DFT results

Q: What does PET-OMat-S (machine-learned potential) give for RhIr₅Ta₂ (#38)?
A: The formation energy is -0.67 eV per atom.

Experimentally, unstrained ZnO (P63mc) has a band gap of 3.35 eV (300 K).
Task: estimate the r2SCANh result for wurtzite zinc(II) oxide (-2.4% biaxial strain in the (10-10) plane).
Answer: calculated E_g^dir 2.107 eV

Task: estimate the PBEsol+DMFT result for 2H-NbSe2 (P63/mmc).
Answer: maximum dynamically screened moment of a d shell in the paramagnetic state 0.285 Bohr magnetons and maximum equal-time d-shell moment 1.713 Bohr magnetons

Q: What does rVV10 give for C₁₀H₈BrNO₂S (#2)?
A: The m_e* is 1.61 m0.

Q: What does DFT (LDA) give for C3H12AlN (R3m) (+3.6% biaxial strain in the (11-20) plane) (remark: doubtful)?
A: The hole effective mass (harmonic mean over directions) is 3.272 m0.

Q: What does HSE06+D3 give for C₈H₄Sb₂ (#14)?
A: The mean first-shell distance at the Sb site is 1.946 angstrom.

Task: estimate the DFT (r2SCAN) result for Ga₂V₅C₃ (#166).
Answer: lattice parameter along the a axis 2.919 angstrom, unit cell dimension c 45.60 angstrom, volumetric mass density 6.367 g/cm^3 and mean distance to the closest neighbouring atom 2.149 angstrom

Q: What does PET-OMAD-S (machine-learned potential) give for Al₂Mg₆Sr (#123) (+0.75% biaxial strain in the (001) plane)?
A: The cell volume per atom is 24.0 A^3/atom.

Q: What does DFT (PBEsol) give for Ga₇N₂P₂As₃ (#8) (remark: doubtful: the gap is so narrow that the bands may be inverted)?
A: The hole effective mass (harmonic mean over directions) is 0.090 m0.

Q: What does DFT (PBEsol) give for Cu₃Nb (#221) (on the lattice of NbRu3)?
A: The mean distance to the closest neighbouring atom is 2.723 angstrom and the average Cu-site bond length (12 nearest neighbors) is 2.723 angstrom.

Q: What does optPBE-vdW give for SrPbCl6 (R-3)?
A: The lowest ω_opt(Γ) (< 0 if imaginary) is 38.51 cm⁻¹.

Task: estimate the vdW-DF2 result for Mo₄Ti₃ (#139) (at 2.5 GPa).
Answer: density of states within about 0.2 eV of the Fermi energy 1.175 states/eV per atom

Q: What does PET-OMat-S (machine-learned potential) give for SrRuSn3 (I4mm) (remark: without LO-TO splitting)?
A: The highest Γ-point phonon frequency is 220 cm⁻¹.

Task: estimate the PBEsol+U result for NiCuBaF₆ (#5).
Answer: maximum spin magnetic moment on a single atom 1.774 Bohr magnetons

Measurements on unstrained Cu2ZnSiS4 (orthorhombic, wurtzite-derived, Pmn21) find a band gap of 2.94 eV.
Task: estimate the revPBE0 result for Cu2ZnSiS4 (Pc) (-1.5% uniaxial strain along [100], other dimensions held).
Answer: calculated energy gap 3.96 eV

Q: What does DFT (PBEsol) give for Zn₃CaO₄ (#8)?
A: The cell volume per atom is 13.0 A^3/atom.

Q: What does DFT (LDA) give for ordered MoS₀.₅Te₀.₇₅Se₀.₇₅ (#6)?
A: The calculated E_g^dir is 1.038 eV.

Q: What does r2SCAN+D3(BJ) give for PtVSSe₃ (#156)?
A: The cell volume per atom is 20.1 A^3/atom.

Task: estimate the MACE-MPA-0 (machine-learned potential) result for Al₂PtZr₆ (#189).
Answer: cell volume per atom 20.8 A^3/atom

Task: estimate the DD-RSH-CAM result for ZrSrSbPO₈ (#8).
Answer: calculated energy gap 7.07 eV

Q: What does r2SCAN+SOC give for Au2Ag2Sn (C2/c)?
A: The calculated energy gap is 0.00 eV.

Task: estimate the DFT (r2SCAN) result for ordered TiGa₀.₅Al₁.₅ (#166) (on the lattice of Hf2GaAl3).
Answer: calculated energy gap 0.00 eV

Q: What does MACE-MPA-0 (machine-learned potential) give for Cu6SiGe (Pmm2) (-3% uniaxial strain along [100])?
A: The cell volume per atom is 12.3 A^3/atom.

Task: estimate the DFT (PBEsol) result for Al3Te2Se2 (C2/m) (+1.5% biaxial strain in the (100) plane, other dimensions held).
Answer: density of states within about 0.2 eV of the Fermi energy 0.228 states/eV per atom, energy difference ΔE with respect to the unstrained lattice 3.807 meV atom⁻¹ and average in-plane stress (σ_xx + σ_yy)/2 (tensile > 0) 1.770 GPa

Task: estimate the DFT (r2SCAN) result for Ca2Nb2SnGe (Cmcm).
Answer: lattice parameter along the a axis 5.834 angstrom, lattice constant b 16.61 angstrom, unit cell dimension c 5.828 angstrom, volumetric mass density 5.379 g/cm^3, mean distance to the closest neighbouring atom 2.902 angstrom and distance from tin to the closest atom in its first coordination shell 2.928 angstrom

Q: What does WC give for ordered Sn₀.₅Ge₀.₅S₀.₂₅Se₀.₇₅ (#139) (at 4 GPa)?
A: The calculated energy gap is 0.00 eV.

Measurements on SbF3 (Ama2) find a density of 4.43 g/cm³ (calculated from X-ray cell).
Task: estimate the DFT (r2SCAN) result for SbF3 (Fm-3m).
Answer: volumetric mass density 6.750 g/cm^3, mean distance to the closest neighbouring atom 2.426 angstrom, lattice parameter along the a axis 5.603 angstrom and average Sb-site bond length (8 nearest neighbors) 2.426 angstrom

Q: What does rev-vdW-DF2 give for ordered Hf₀.₅Zr₀.₅CuGa (#187) (P-6m2 order with 75% unlike pairs)?
A: The density of states within about 0.4 eV of the Fermi energy is 0.525 states/eV per atom.

Task: estimate the GW (G0W0@PBE) result for ordered Cd₂Ge₀.₅Si₀.₅O₄ (#10) (+1.6% biaxial strain in the (010) plane).
Answer: calculated E_g^dir 1.513 eV

Q: What does GLLB-SC give for AGS (#156) (remark: doubtful: the cells may differ in a second way, such as a distortion that only some of them made, so their differences needn't come from the stated change)?
A: The m_e* is 0.34 m0.

Q: What does DFT (PBEsol) give for Zn₄Pt₅Ni (#123)?
A: The formation energy is -0.45 eV per atom.

Task: estimate the mBEEF result for PtRe2Se2Te4 (P-6m2) (remark: doubtful: it includes the strain energy of another functional's geometry).
Answer: formation energy 0.18 eV per atom